{"compound": "BaCaCdSb2", "space_group": "Cmc21", "system": "neutral Sb-on-Cd antisite, 30-atom cell", "method": "r²SCAN+D3(BJ)-ATM", "total spin moment per cell [μB]": 1, "largest on-site spin moment [μB]": 0.203}
{"compound": "orthorhombic CuGeO3", "space_group": "Pmma", "system": "Ru substituting for Ge, 12.5% Ru", "method": "r²SCAN+rVV10", "remark": "not the ground state", "total spin moment per cell [μB]": 8, "largest on-site spin moment [μB]": 0.714}
{"compound": "Ba3CaFe2O9", "space_group": "P-3m1, No. 164", "system": "neutral Ca-on-Ba antisite (site 1 of 2), 30-atom cell", "method": "PBEsol+U", "total spin moment per cell [μB]": 0.001, "largest on-site spin moment [μB]": 3.099}
{"compound": "Sr3CoRuO6", "space_group": "R-3c, No. 167", "system": "Ta replacing Ru, 1 in 4", "method": "r²SCAN", "total spin moment per cell [μB]": 17, "largest on-site spin moment [μB]": 2.586}